Calculated properties

PET-OMAD-S (machine-learned potential) run on Cu5In (space group P-62m), Cd_{In}, 1 in every 6 substituted finished: substitution energy = 0.22 eV
PBEsol+D3(BJ)-ATM run on tricopper silicide (Cu3Si) (space group P63/mmc), (0001) surface, 4.1-Å-thick slab finished: surface formation energy = 1.97 J m⁻²
DFT (PBEsol) run on CdZn6S7 (space group C2), V_{S}^0 (site 1 of 4), 28-atom supercell, referenced to the pure elements finished: E_f = 3.20 eV
SevenNet-0 (machine-learned potential) run on gadolinium pyrogermanate (Gd2Ge2O7) (space group C2/m), (110) surface, 16.6-Å-thick slab finished: surface formation energy = 0.84 J m⁻²
DFT (r2SCAN) run on cubic NaO3Cl, Sr_{Na}, 1 in every 8 substituted finished: substitution energy = 0.51 eV
DFT (PBEsol) run on Fe4Ru8MgInGa2 (space group I4/mmm) finished: density of states within about 0.4 eV of the Fermi energy = 0.895 states/eV per atom, electron spin polarization in an energy window around E_F = 31.69 %, maximum local spin moment = 2.735 Bohr magnetons, excess enthalpy over a mechanical mixture of P4/mmm Fe2Ru4InGa and P4/mmm Fe2Ru4MgGa = 0.232 meV/atom
DFT (r2SCAN) run on Al2SnTe (space group I-42d), V_{Sn}^0, periodic cell with 32 atoms finished: calculated energy gap between occupied and unoccupied states = 0.000 eV
PET-OMat-S (machine-learned potential) run on MnMoP2 (space group P63/mmc), V_{Mo}^0, 32-atom supercell, referenced to the pure elements finished: E_f = 2.58 eV
DFT (PBEsol) run on Ru4FeIr4(101) surface (space group I4/mmm), 13.6-Å-thick slab finished: magnetic moment = 0.19 μB/atom
DD-r²SCANH run on yttrium fluoroselenide (YSeF) (space group P63/mmc), Bi_{Se}, 1 in every 18 substituted finished: net magnetic moment of the simulation cell (spin only) = 1 Bohr magnetons, maximum local spin moment = 0.338 Bohr magnetons
DFT (r2SCAN) run on L10 NiPt (space group P4/mmm), Ir substituting for Pt, 1 in 16 (remark: doubtful) finished: substitution energy = 0.47 eV
MACE-MPA-0 (machine-learned potential) run on Ca2PdCu4Ge3 (space group P-4m2), V_{Ca}^0, 30-atom supercell, referenced to the pure elements finished: E_f = 3.16 eV
DFT (r2SCAN) run on Nb3Al5 (space group P4/mmm), Fe_{Al} (next to 6 Al and 6 Nb), 1 in every 20 substituted (remark: doubtful) finished: net magnetic moment of the simulation cell (spin only) = 2.238 Bohr magnetons
PET-OMat-S (machine-learned potential) run on Zr4Ir4FeCoNi2Al4 (space group I-42m) finished: transverse elastic wave velocity in the polycrystal = 2.225 km/s, Debye characteristic temperature from elastic data = 301.3 K
SG4 run on SrCuSF (space group P4/nmm), (100) surface, 13.6 Å film finished: E_vac − E_CBM = 2.11 eV
DFT (r2SCAN) run on BaMg2Ag4Zn (space group R-3m) finished: average volume per atom = 22.7 Å3/atom
DFT (PBEsol) run on CsSc3Cu2Te6 (space group C2/m) finished: calculated energy gap between occupied and unoccupied states = 0.000 eV
DFT (r2SCAN) run on CoZnSn(010) surface (space group Ama2), 8.1-Å-thick slab finished: mean nearest-neighbour (NN) spacing = 2.458 Å, vertical distance between the film's topmost and bottommost nuclei = 7.068 Å, smallest interatomic separation = 2.375 Å
hybrid DFT (HSE06) run on CaAu4Ag2 (space group I4/mmm), (101) surface, 8.5 Å film finished: density of states within about 0.2 eV of the Fermi energy = 0.250 states/eV per atom
MS-B86bl run on MgZn2CdO4 (space group Pmmm) finished: ΔE_f = -1.40 eV atom⁻¹
DFT (r2SCAN) run on wolframite-type magnesium molybdate, Sb_{Mo}, 1 in every 4 substituted finished: net magnetic moment of the simulation cell (spin only) = 1 Bohr magnetons, maximum local spin moment = 0.293 Bohr magnetons
r²SCAN+D3(BJ)-ATM run on HfSSe (space group P1), P_{Se} (site 1 of 5), 1 in every 10 substituted (remark: doubtful: it includes the strain energy of another functional's geometry) finished: substitution energy = 2.33 eV
hybrid DFT (HSE06) run on Ir3Zn (space group I4/mmm), Cd substituting for Zn, 1 in 8 finished: substitution energy = 1.39 eV
DFT (r2SCAN) run on InGa3As4 (space group Pmm2), Ge substituting for In, 1 in 4 finished: calculated largest energy gap near the Fermi level = 0.416 eV, calculated energy gap between occupied and unoccupied states = 0.000 eV [observed: In0.25Ga0.75As (alloy, F-43m): band gap 1.18 eV (film, strained on GaAs, optical measurement)]
SevenNet-l3i5 (machine-learned potential) run on CsZnCdBO3Cl2 (space group R3) finished: G_VRH = 9.84 GPa, modulus of elasticity (Hill average) = 25.93 GPa, highest Gamma-point phonon wavenumber of the calculated cell = 1188 1/cm, excess enthalpy over a mechanical mixture of R32 CsZn2BO3Cl2 and R32 CsCd2BO3Cl2 = -2.881 meV/atom, polycrystalline Poisson's ratio ν (Hill average) = 0.318, longitudinal wave velocity of the polycrystalline aggregate = 3.449 km/s
DFT-LDA run on Al2TaNbO8 (space group Cm) finished: calculated largest energy gap near the Fermi level = 3.707 eV, calculated energy gap between occupied and unoccupied states = 3.707 eV
MACE-MPA-0 (machine-learned potential) run on Hf6PdRhCo2Cu2Al6 (space group P-6) finished: elastic constant C44 = 93.17 GPa, highest Gamma-point phonon wavenumber of the calculated cell = 321.4 1/cm, excess enthalpy over a mechanical mixture of P-6 Hf3RhCoCuAl3 and P-6 Hf3PdCoCuAl3 = -0.720 meV/atom, polycrystalline Poisson's ratio ν (Hill average) = 0.330, longitudinal wave velocity of the polycrystalline aggregate = 4.803 km/s, transverse elastic wave velocity in the polycrystal = 2.417 km/s
SOGGA run on Ba2Co2SiGe (space group Imma) (remark: doubtful: it includes the strain energy of another functional's geometry) finished: excess enthalpy over a mechanical mixture of P4/nmm BaCoSi and P4/nmm BaCoGe = 0.244 meV/atom
HSE06+D3(BJ) run on Hf3Sn2S3Se7 (space group P3m1), V_{Se}^0 (site 5 of 7), 45-atom supercell, referenced to the pure elements (remark: doubtful: it includes the strain energy of another functional's geometry) finished: E_f = 1.71 eV
PET-OMAD-S (machine-learned potential) run on PtPdSi (space group Amm2) (remark: without LO-TO splitting) finished: highest phonon wavenumber at q = 0 (without LO–TO splitting) = 384 1/cm
vdW-DF3-opt1 run on Sc6Sb5Te (space group C2/m) finished: density of states within about 0.4 eV of the Fermi energy = 0.304 states/eV per atom
DFT (PBEsol) run on ordered MgSe0.5Te0.5 (space group R3m), Bi_{Se}, 1 in every 16 substituted finished: substitution energy = 3.25 eV